First-principles data

optB88-vdW//rev-vdW-DF2 gives CH2CHC(O)CHCCHC on Ru(0001) (remark: the same calculation in rev-vdW-DF2 missed its lab check) a formation energy (against CH4(g), H2O(g) and H2(g)) of 6.10 eV.